Simulation summary

With DFT (PBEsol), we obtain for a 2D form of HfS$_3$Se$_3$W$_2$ a unit-cell edge length a of 3.309 Å, a length of lattice vector b of 17.28 Å, a mean nearest-neighbor separation of 2.458 Å, a separation of the outermost nuclei along the surface normal of 3.507 Å, a shortest W nearest-neighbour distance of 2.359 Å and a largest W–ligand distance in the first coordination shell of 2.586 Å.